| Crystal | Space group | System | Functional | Result | experiment |
|---|---|---|---|---|---|
| MnP-type VS | - | spin-unpolarized | DFT-r2SCAN | mass density 5.10 g/cm³; cohesive energy (E$_{coh}$) 4.85 eV/atom; DOS at the Fermi level 0.896 per eV per atom | VS (hexagonal, P63/mmc): density = 4.89 g/cm³ (theoretical density) |
| monoclinic La2 Mn1 O6 Sr1 | P2$_{1}$/c | - | r²SCAN+U | mass density 6.14 g/cm³; E$_{hull}$ (compound itself excluded from the hull) 67 meV/atom | - |
| trigonal Co1 Ir4 Mn3 | P-3m1 | - | DFT-r2SCAN | mass density 15.09 g/cm³; E$_{hull}$ (compound itself excluded from the hull) 123 meV/atom; cohesive energy (E$_{coh}$) 5.60 eV/atom; DOS at the Fermi level 0.67 per eV per atom | - |
| pyrite FeS2 | Pa-3 | no spin | r²SCAN+rVV10 | mass density 5.10 g/cm³; cohesive energy (E$_{coh}$) 4.26 eV/atom | FeS2 (pyrite, Pa-3): density = 4.9 g/cm³ (natural mineral), cohesive energy = 3.92 eV per atom |
| orthorhombic Hf3 Si5 | Cmcm | spin-unpolarized | DFT-r2SCAN | mass density 8.58 g/cm³; cohesive energy (E$_{coh}$) 5.94 eV/atom; DOS at the Fermi level 0.198 per eV per atom | - |
| tetragonal Mg5 Si1 | P4/nmm | - | DFT-r2SCAN | mass density 1.88 g/cm³; E$_{hull}$ (compound itself excluded from the hull) 38 meV/atom; cohesive energy (E$_{coh}$) 2.27 eV/atom; DOS at the Fermi level 0.24 per eV per atom | - |
| trigonal In1 Sb1 Se5 Si1 | P3m1 | - | r²SCAN+rVV10 | mass density 4.99 g/cm³; E$_{hull}$ (compound itself excluded from the hull) 236 meV/atom; cohesive energy (E$_{coh}$) 3.23 eV/atom; DOS at the Fermi level 0.49 per eV per atom | - |
| Th3AuAsSe | Imm2 | - | r²SCAN+rVV10 | mass density 10.65 g/cm³; E$_{hull}$ (compound itself excluded from the hull) 14 meV/atom; cohesive energy (E$_{coh}$) 6.11 eV/atom; DOS at the Fermi level 0.45 per eV per atom | - |
| hexagonal Pd3 Tl1 | P6$_{3}$/mmc | - | DFT (LDA) | mass density 13.86 g/cm³; E$_{hull}$ (compound itself excluded from the hull) 30 meV/atom; DOS at the Fermi level 0.71 per eV per atom | - |
| SnTeO4 | C2/c | - | r²SCAN+rVV10 | mass density 7.06 g/cm³; E$_{hull}$ (compound itself excluded from the hull) 134 meV/atom; cohesive energy (E$_{coh}$) 4.31 eV/atom | - |
| zinc-blende TlSb | - | - | r²SCAN+rVV10 | mass density 7.37 g/cm³; E$_{hull}$ (compound itself excluded from the hull) 154 meV/atom; cohesive energy (E$_{coh}$) 2.44 eV/atom; DOS at the Fermi level 0.07 per eV per atom | - |
| RuTaO5 | P-1 | - | r²SCAN+rVV10 | mass density 7.72 g/cm³; E$_{hull}$ (compound itself excluded from the hull) 21 meV/atom; cohesive energy (E$_{coh}$) 6.27 eV/atom | - |